Calculated properties

Formula  System  Functional  Remark  Result
SiF<sub>3</sub>* → SiF<sub>2</sub>* + F* on Ru(0001)  -  RPBE//rev-vdW-DF2  not checked against measurements  energy change of the surface reaction, each species adsorbed on its own 0.73 eV
Mo(110) with its terrace covered by 0.9 Cl per nm²  etch step *MoCl3 + *Cl → MoCl4(g) (the Mo is an adatom, and takes Cl from the terrace), surface unit cell of 1.12 nm²  RPBE//r²SCAN+rVV10  not checked against measurements; the initial surface has a lower form; the open-shell product is less sure  ΔE<sub>r</sub> for forming the separated products 3.62 eV